DFT results

* (110) RhRu4Sc5 surface (space group P4/mmm, No. 123), 6.7 Å slab: hybrid DFT (HSE06) (remark: doubtful: it includes the strain energy of another functional's geometry) surface energy γ 2.13 J/m²